DFT-PBE run on CdZnTe2 (P3m1), (11-20) surface, 6.8 Å thick film finished: EA = 3.6 eV